According to HSE06-D3(BJ)//r2SCAN+rVV10, the reaction O-SbCl2* + H2O + H2O → O-SbCl(OH)* + HCl + H2O (co-reactant's ligand exchange; following O-H* + SbCl3 → O-SbCl2* + HCl; the grafted Sb is bonded to one O of the surface) on hydroxylated α-cristobalite SiO2(101) with 4.9 single silanols per nm² (A = 1.63 nm² per surface cell) (remark: not checked against measurements) has an E_ads of both co-adsorbed molecules before reaction (negative if bound) of -1.25 eV, a reaction energy from separated reactants to separated products of 0.63 eV, an energy of reaction from isolated reactants to isolated products, at the best site identified of 0.41 eV, a reaction energy excluding product desorption (separated reactants to adsorbed products) of -0.64 eV and an energy cost of releasing both volatile products from the surface into the gas phase of 1.27 eV.

According to r2SCAN+rVV10, the etch step (*N)2(*NH)SiF + HF(g) + HF(g) → (*N)(*NH)SiF2 + *NH + HF(g) (HF breaking the Si-N back bond (to *N), with a second HF as the proton's relay) on beta-Si3N4 (0001) surface bearing 6.0 NH2 and 6.0 NH per nm² (surface area of 1.50 nm² per cell) (remark: not checked against measurements; a proton is already shared or passed in the adsorbed state) has a pre-reaction coadsorption energy of both molecules, negative when bound of -1.72 eV.